First-principles data

Ba2As2TeO9 [P-1] by DFT (r2SCAN) → number of 5s electrons per tellurium atom in filled states 1.5, normalized first moment of the occupied Te 5s projected density of states about the VBM -8.24 eV, number of 5p electrons per tellurium atom in filled states 1.9, normalized first moment of the occupied Te 5p projected density of states about the VBM -4.34 eV, number of 2p electrons per oxygen atom in filled states 5.1, normalized first moment of the occupied O 2p projected density of states about the VBM -2.17 eV
intermetallic V5Cr4Ni [P4/mmm] by DFT (r2SCAN) → number of 3d electrons per vanadium atom in filled states 3.9, mean energy of the filled vanadium 3d states measured from the Fermi level -1.71 eV, number of 3d electrons per chromium atom in filled states 5.2, mean energy of the filled chromium 3d states measured from the Fermi level -1.68 eV, number of 3d electrons per nickel atom in filled states 8.7, mean energy of the filled nickel 3d states measured from the Fermi level -2.67 eV
intermetallic Y4TiRh5 [P4/mmm] by DFT (r2SCAN) → number of 4d electrons per yttrium atom in filled states 2.0, mean energy of the filled yttrium 4d states measured from the Fermi level -2.56 eV, number of 3d electrons per titanium atom in filled states 2.7, mean energy of the filled titanium 3d states measured from the Fermi level -2.61 eV, number of 4d electrons per rhodium atom in filled states 8.4, mean energy of the filled rhodium 4d states measured from the Fermi level -2.62 eV
Ba2Sc2Sb2P [I4/mmm] by r²SCAN+rVV10 → number of 5p electrons per barium atom in filled states 6.0, mean energy of the filled barium 5p states measured from the Fermi level -14.58 eV, number of 3d electrons per scandium atom in filled states 1.8, mean energy of the filled scandium 3d states measured from the Fermi level -2.80 eV, number of 5s electrons per antimony atom in filled states 1.7, mean energy of the filled antimony 5s states measured from the Fermi level -9.51 eV
C2H2O4·2H2O [P21/c] by r²SCAN+rVV10 → number of 2p electrons per carbon atom in filled states 1.9, normalized first moment of the occupied C 2p projected density of states about the VBM -6.29 eV, number of 1s electrons per hydrogen atom in filled states 0.4, normalized first moment of the occupied H 1s projected density of states about the VBM -7.06 eV, number of 2p electrons per oxygen atom in filled states 4.8, normalized first moment of the occupied O 2p projected density of states about the VBM -3.46 eV
TlZnRuF6 [Imma] by DFT (r2SCAN) → number of 6s electrons per thallium atom in filled states 1.9, normalized first moment of the occupied Tl 6s projected density of states about the VBM -4.86 eV, number of 6p electrons per thallium atom in filled states 0.3, normalized first moment of the occupied Tl 6p projected density of states about the VBM -5.42 eV, number of 3d electrons per zinc atom in filled states 9.9, normalized first moment of the occupied Zn 3d projected density of states about the VBM -5.47 eV
La3Pt3Al8 [C2/m] by DFT (r2SCAN) → number of 5d electrons per lanthanum atom in filled states 2.4, mean energy of the filled lanthanum 5d states measured from the Fermi level -2.71 eV, number of 4f electrons per lanthanum atom in filled states 0.2, mean energy of the filled lanthanum 4f states measured from the Fermi level -1.91 eV, number of 5d electrons per platinum atom in filled states 9.0, mean energy of the filled platinum 5d states measured from the Fermi level -3.91 eV
intermetallic CaGa [Cmcm] by DFT (r2SCAN) → number of 4s electrons per gallium atom in filled states 1.4, mean energy of the filled gallium 4s states measured from the Fermi level -5.97 eV, number of 4p electrons per gallium atom in filled states 2.9, mean energy of the filled gallium 4p states measured from the Fermi level -1.68 eV
Rh5Ga2Al [Pbam] by DFT (r2SCAN) → number of 4d electrons per rhodium atom in filled states 8.3, mean energy of the filled rhodium 4d states measured from the Fermi level -2.59 eV, number of 4s electrons per gallium atom in filled states 1.1, mean energy of the filled gallium 4s states measured from the Fermi level -7.42 eV, number of 4p electrons per gallium atom in filled states 2.1, mean energy of the filled gallium 4p states measured from the Fermi level -4.00 eV
indium chromium fluoride (InCrF3) [P-1] by r²SCAN+U+rVV10 → number of 5s electrons per indium atom in filled states 1.4, normalized first moment of the occupied In 5s projected density of states about the VBM -3.49 eV, number of 5p electrons per indium atom in filled states 0.9, normalized first moment of the occupied In 5p projected density of states about the VBM -3.33 eV, number of 3d electrons per chromium atom in filled states 4.2, normalized first moment of the occupied Cr 3d projected density of states about the VBM -2.46 eV
CaSb3O4Br3 [I4mm] by r²SCAN+rVV10 → number of 4p electrons per bromine atom in filled states 5.5, normalized first moment of the occupied Br 4p projected density of states about the VBM -2.26 eV
bismuth scandium niobium oxide (BiScNbO6) [P42nm] by DFT (r2SCAN) → number of 4d electrons per niobium atom in filled states 2.5, mean energy of the filled niobium 4d states measured from the Fermi level -4.56 eV, number of 2p electrons per oxygen atom in filled states 4.9, mean energy of the filled oxygen 2p states measured from the Fermi level -3.25 eV
thallium titanium tungsten oxide (Tl2TiW3O12) [R-3m] by DFT (r2SCAN) → number of 5d electrons per tungsten atom in filled states 3.0, normalized first moment of the occupied W 5d projected density of states about the VBM -4.17 eV, number of 2p electrons per oxygen atom in filled states 4.8, normalized first moment of the occupied O 2p projected density of states about the VBM -2.29 eV
sodium calcium manganese oxide (NaCaMnO4) [Cmcm] by r²SCAN+U → number of 3d electrons per manganese atom in filled states 4.8, normalized first moment of the occupied Mn 3d projected density of states about the VBM -4.37 eV, number of 2p electrons per oxygen atom in filled states 5.0, normalized first moment of the occupied O 2p projected density of states about the VBM -2.90 eV
scandium nickel ruthenium boride (ScNi2RuB) [P4/mmm] by DFT (r2SCAN) → number of 2p electrons per boron atom in filled states 2.7, mean energy of the filled boron 2p states measured from the Fermi level -4.68 eV
GaCrSnO6 [P42nm] by r²SCAN+U → number of 5s electrons per tin atom in filled states 0.6, mean energy of the filled tin 5s states measured from the Fermi level -6.91 eV, number of 5p electrons per tin atom in filled states 0.8, mean energy of the filled tin 5p states measured from the Fermi level -4.47 eV, number of 2p electrons per oxygen atom in filled states 4.9, mean energy of the filled oxygen 2p states measured from the Fermi level -3.03 eV
intermetallic WRhZn [P4/nmm] by DFT (r2SCAN) → number of 5d electrons per tungsten atom in filled states 4.9, mean energy of the filled tungsten 5d states measured from the Fermi level -2.76 eV, number of 4d electrons per rhodium atom in filled states 8.4, mean energy of the filled rhodium 4d states measured from the Fermi level -2.87 eV, number of 3d electrons per zinc atom in filled states 10, mean energy of the filled zinc 3d states measured from the Fermi level -7.49 eV
EuZr(BO3)2 [R-3] by DFT (r2SCAN) → number of 2p electrons per boron atom in filled states 1.0, normalized first moment of the occupied B 2p projected density of states about the VBM -8.65 eV, number of 2p electrons per oxygen atom in filled states 4.9, normalized first moment of the occupied O 2p projected density of states about the VBM -6.95 eV
Hf4C2BiP [P-6m2] by DFT (r2SCAN) → number of 5d electrons per hafnium atom in filled states 3.0, number of 2p electrons per carbon atom in filled states 3.4, mean energy of the filled carbon 2p states measured from the Fermi level -3.65 eV, number of 6s electrons per bismuth atom in filled states 1.7, mean energy of the filled bismuth 6s states measured from the Fermi level -11.87 eV, number of 6p electrons per bismuth atom in filled states 3.4
Ti2VZn2 [C2/m] by DFT (r2SCAN) → number of 3d electrons per titanium atom in filled states 3.1, mean energy of the filled titanium 3d states measured from the Fermi level -1.33 eV, number of 3d electrons per vanadium atom in filled states 4.0, mean energy of the filled vanadium 3d states measured from the Fermi level -1.43 eV, number of 3d electrons per zinc atom in filled states 9.9, mean energy of the filled zinc 3d states measured from the Fermi level -7.30 eV
lithium lutetium iridium oxide (LiLu2IrO6) [P21/c] by DFT (r2SCAN) → number of 5d electrons per lutetium atom in filled states 1.2, normalized first moment of the occupied Lu 5d projected density of states about the VBM -4.28 eV, number of 4f electrons per lutetium atom in filled states 14, normalized first moment of the occupied Lu 4f projected density of states about the VBM -3.20 eV, number of 5d electrons per iridium atom in filled states 6.4, normalized first moment of the occupied Ir 5d projected density of states about the VBM -4.62 eV
MgPdAu2 [I-4m2] by DFT (r2SCAN) → number of 4d electrons per palladium atom in filled states 9.6, mean energy of the filled palladium 4d states measured from the Fermi level -2.58 eV, number of 5d electrons per gold atom in filled states 9.8, mean energy of the filled gold 5d states measured from the Fermi level -4.68 eV
sodium uranium tantalum nitride (Na3U2TaN6) [C2/m] by DFT (r2SCAN) → number of 2p electrons per nitrogen atom in filled states 4.0, normalized first moment of the occupied N 2p projected density of states about the VBM -3.11 eV
MgIr4B3 [Pmmm] by DFT (r2SCAN) → number of 5d electrons per iridium atom in filled states 7.9, mean energy of the filled iridium 5d states measured from the Fermi level -3.79 eV, number of 2p electrons per boron atom in filled states 2.5, mean energy of the filled boron 2p states measured from the Fermi level -5.26 eV